Simulation summary

MgZn₅O₆(100) slab (C2, No. 5), 9.7 Å thick film
functional: rigid-ion Morse (force field)
surface energy σ: 1.28 J/m²

ilmenite-type ZnGeO₃(112̄0) slab, 10.0 Å thick film
functional: PET-MAD-S 1.6 (machine-learned potential)
surface energy σ: 1.41 J/m²